Q: What does DFT (r2SCAN) give for a 2D sheet of trigonal HfSSe [P3m1] (number of layers: 1) (remark: doubtful)?
A: The E_vac − E_CBM is 4.9 eV.

Task: estimate the rev-vdW-DF2 result for a 2D sheet of molybdite (molybdenum(VI) oxide) (2-layer).
Answer: E_vac − E_CBM 7.0 eV
Experiment gives MoO3 (Pnma) an electron affinity of 6.4 eV.

Q: What does r2SCAN+D3(BJ) give for a 2D sheet of monoclinic GaIn3SSe3 [Cm] (number of layers: 1) (remark: doubtful)?
A: The E_vac − E_CBM is 4.3 eV.

Q: What does PBEsol+D3 give for the (11-20) surface of GaAlSb2 [R3m] (8.8 Å film)?
A: The E_vac − E_CBM is 3.9 eV.

Q: What does DFT (PBEsol) give for the (10-10) surface of KTlCl2 [P-3m1] (3.7 Å film)?
A: The E_vac − E_CBM is 2.4 eV.

Q: What does DFT (PBE) give for a 2D sheet of Br2I2PbSn?
A: The E_vac − E_CBM is 4.2 eV.

Q: What does DFT-LDA give for the (110) surface of zinc-blende HfC [F-43m] (7.1 Å film)?
A: The E_vac − E_CBM is 3.4 eV.

Q: What does hybrid DFT (HSE06) give for a 2D sheet of magnesium iodide?
A: The E_vac − E_CBM is 2.5 eV.